Task: estimate the HSE06 result for the (100) orthorhombic Ba5Se4Te surface in Immm (9.4 Å thin film).
Answer: ionisation energy 4.45 eV

Task: estimate the PBEsol result for Cd substituting for Na in Na2Ba2UO2S4 in P-1 (16.7% Cd).
Answer: M_tot per cell 1 Bohr magnetons and maximum spin magnetic moment on a single atom 0.435 Bohr magnetons

Q: What does r²SCAN give for the (100) tetragonal CoMnBaP2 surface in I-4m2 (7.6 Å thin film) (remark: doubtful)?
A: The avg. NN distance rNN is 2.416 Å, the film thickness t from the outermost nuclear positions is 6.553 Å and the minimum distance between any two atoms is 2.129 Å.

Task: estimate the r²SCAN result for Al substituting for Si in TiNi2Si2 in I4/mmm (25% Al).
Answer: cell parameter a 3.597 Å, unit-cell edge length c 10.06 Å, mean distance between the dopant and its 5 nearest neighbours 2.303 Å and per-atom volume change ΔV/V0 2.328 %

Task: estimate the r2SCAN+SOC result for Cd_Ag (next to 2 Ag and 10 Au) in monoclinic Ag3Au7 in C2/m (16.7% Cd-doped) (remark: doubtful: the k-mesh, or the interpolation on it, may be too coarse).
Answer: density of states N(E) averaged over approximately EF ± 0.4 eV 0.257 states/eV per atom

Q: What does r2SCAN+rVV10 give for the (010) surface of TlNi3O6 in C2/m (12.7 Å film)?
A: The ionisation energy is 5.73 eV.

Q: What does PBEsol+DMFT give for the (110) tetragonal Al2CuCoRu2 surface in P4/mmm (6.1 Å thin film)?
A: The theoretical Eg is 0.00 eV.

Q: What does HSE06 give for the (11-20) surface of CoCuSnBi in P3m1 (4.1 Å film)?
A: The theoretical Eg is 0.00 eV.

Q: What does GAM give for the (110) cubic AlPtCoMn surface in F-43m (4.2 Å thin film)?
A: The net spin moment is 1.40 μB per atom.

Q: What does r²SCAN give for Zr_Ga in chalcopyrite silver gallium sulfide (25% Zr-doped)?
A: The theoretical maximum bandgap in the neighbourhood of the Fermi energy is 1.498 eV and the theoretical energy of the lowest unoccupied state relative to the highest occupied state is 0.000 eV.
In the lab, undoped AgGaS2 (chalcopyrite, I-42d) shows a band gap of 2.63 eV (direct).

Q: What does r2SCAN+rVV10 give for orthorhombic CuYO3 in Pbcm?
A: The electron effective mass is 2.87 m_0.

Task: estimate the r²SCAN result for V_Br^{0} in hexagonal cesium nickel bromide in P63/mmc (30-atom supercell, referenced to the pure elements).
Answer: formation energy 2.31 eV

Q: What does mBEEF give for Ti_Nb^{0} (6-fold site) in monoclinic Nb2TiZnO8 in P2 (24-atom supercell, referenced to the pure elements) (remark: doubtful: it includes the strain energy of another functional's geometry)?
A: The formation energy is 1.23 eV.

Task: estimate the SOGGA result for the (11-20) rhombohedral AuCaBa2 surface in R3m (8.9 Å thin film) (remark: doubtful: it includes the strain energy of another functional's geometry).
Answer: surface formation energy 0.44 J m-2

Q: What does MACE-MPA-0 (machine-learned potential) give for monoclinic LaInSe3 in P21/m?
A: The V/N is 31.0 Å3/atom.

Task: estimate the PBEsol+DMFT result for TiVWFe9 in R3m.
Answer: theoretical Eg 0.00 eV